We ran r2SCAN+SOC on C2N2TaTi3 (11-20) in R-3m, No. 166 (6.1 Å thick) (remark: doubtful: it includes the strain energy of another functional's geometry) and found that its surface energy γ is 3.31 J/m². We ran r2SCAN+rVV10 on GaGe2Ni2 (100) in Pmmn, No. 59 (4.0 Å thick) and found that its surface energy γ is 1.21 J/m². We ran MACE-MPA-0 (machine-learned potential) on CoW (10-10) in R-3m, No. 166 (5.4 Å thick) and found that its surface energy γ is 2.45 J/m². We ran DFT-LDA on the (010) surface of Cs2Al2P2S in C2/m (9.9 Å film) (remark: doubtful: it includes the strain energy of another functional's geometry) and found that its surface energy γ is 0.56 J/m². We ran SevenNet-l3i5 (machine-learned potential) on Ge6Mn6Y (10-11) in P6/mmm, No. 191 (3.9 Å thick) and found that its surface energy γ is 1.26 J/m². When the (10-10) surface of Hf6Sn2Ge in P-62m (6.5 Å film) is calculated with SG4 (remark: doubtful: it includes the strain energy of another functional's geometry), the surface energy γ is 2.09 J/m². We ran PET-OMat-S (machine-learned potential) on NiPt3 (110) in Pmmm, No. 47 (8.8 Å thick) and found that its surface energy γ is 1.58 J/m². When the (001) surface of Ag8Sn in I4/mmm (6.1 Å film) is calculated with HISS (remark: doubtful: it includes the strain energy of another functional's geometry), the surface energy γ is 0.84 J/m². When the (001) surface of Sr3In2P4 in Pnnm (8.6 Å film) is calculated with r2SCAN meta-GGA, the surface energy γ is 0.87 J/m². We ran HSE06 hybrid DFT on CoGa5Rh4 (110) in P4/mmm, No. 123 (8.4 Å thick) (remark: doubtful: it includes the strain energy of another functional's geometry) and found that its surface energy γ is 1.45 J/m². When Co2LaRu (11-20) in R3m, No. 160 (8.3 Å thick) is calculated with AM05 (remark: doubtful: it includes the strain energy of another functional's geometry), the surface energy γ is 2.03 J/m². We ran HSE06 hybrid DFT on Au2PSr (100) in I-4m2, No. 119 (4.3 Å thick) (remark: doubtful: it includes the strain energy of another functional's geometry) and found that its surface energy γ is 0.75 J/m². We ran r2SCAN+SOC on Ga2Mg3Rh (001) in Immm, No. 71 (7.7 Å thick) (remark: doubtful: it includes the strain energy of another functional's geometry) and found that its surface energy γ is 0.78 J/m². When GaHf4Zn (101) in P4/mcc, No. 124 (6.1 Å thick) is calculated with HSE03 (remark: doubtful: it includes the strain energy of another functional's geometry), the surface energy γ is 1.86 J/m². When CrMo8W2 (100) in C2/m, No. 12 (15.3 Å thick) is calculated with r2SCAN meta-GGA, the surface energy γ is 3.70 J/m². We ran MACE-MPA-0 (machine-learned potential) on CoCr2Se4 (110) in C2/m, No. 12 (10.2 Å thick) and found that its surface energy γ is 0.50 J/m². We ran r2SCAN meta-GGA on Ge2TiZr2 (100) in P4/mbm, No. 127 (10.4 Å thick) and found that its surface energy γ is 2.28 J/m². We ran DFT-LDA on Al2Fe3Ge (10-10) in P6_3/mmc, No. 194 (4.2 Å thick) (remark: doubtful: it includes the strain energy of another functional's geometry) and found that its surface energy γ is 2.25 J/m². We ran r2SCAN meta-GGA on Ag2Se3Sn (010) in Cmc2_1, No. 36 (11.0 Å thick) and found that its surface energy γ is 0.23 J/m². We ran PBEsol+D3(BJ) on a (001)-oriented surface of copper diphosphide (CuP2) in P2_1/c, No. 14 (3.4 Å thick) (remark: doubtful: it includes the strain energy of another functional's geometry) and found that its surface energy γ is 1.44 J/m². When the (010) surface of InAl2B2As5 in Cm (3.8 Å film) is calculated with BEEF-vdW (remark: doubtful: it includes the strain energy of another functional's geometry), the surface energy γ is 0.50 J/m². When AcMgO6Re (11-20) in P312, No. 149 (5.2 Å thick) is calculated with HSE06 hybrid DFT (remark: doubtful: it includes the strain energy of another functional's geometry), the surface energy γ is 0.71 J/m². We ran HSE06 hybrid DFT on MoV4 (0001) in R-3m, No. 166 (13.0 Å thick) (remark: doubtful: it includes the strain energy of another functional's geometry) and found that its surface energy γ is 3.18 J/m². We ran vdW-DF2 on Au5Cu6Zn (001) in Immm, No. 71 (17.7 Å thick) (remark: doubtful: it includes the strain energy of another functional's geometry) and found that its surface energy γ is 0.60 J/m². We ran HSE06 hybrid DFT on CsPo (11-20) in P6_3/mmc, No. 194 (6.2 Å thick) (remark: doubtful: it includes the strain energy of another functional's geometry) and found that its surface energy γ is 0.17 J/m². We ran HISS on BaMg2O3 (100) in Immm, No. 71 (8.9 Å thick) (remark: doubtful: it includes the strain energy of another functional's geometry) and found that its surface energy γ is 1.40 J/m². We ran vdW-DF-cx on NbO4Rh (001) in P2/c, No. 13 (5.1 Å thick) (remark: doubtful: it includes the strain energy of another functional's geometry) and found that its surface energy γ is 1.63 J/m². When Ag2AlBa (11-20) in R-3m, No. 166 (11.4 Å thick) is calculated with MACE-MPA-0 (machine-learned potential), the surface energy γ is 0.64 J/m². We ran r2SCAN+rVV10 on FeSbSe (100) in P2_1/c, No. 14 (11.3 Å thick) (remark: doubtful: it includes the strain energy of another functional's geometry) and found that its surface energy γ is 1.27 J/m². When Ir3Ni (11-20) in P-6m2, No. 187 (8.1 Å thick) is calculated with r2SCAN+SOC (remark: doubtful: it includes the strain energy of another functional's geometry), the surface energy γ is 2.84 J/m². When Ge2LaNi (110) in Pnma, No. 62 (9.0 Å thick) is calculated with vdW-DF3-opt2 (remark: doubtful: it includes the strain energy of another functional's geometry), the surface energy γ is 1.27 J/m². We ran r2SCAN meta-GGA on the (001) surface of TiSbTe in Immm (12.9 Å film) and found that its surface energy γ is 1.39 J/m².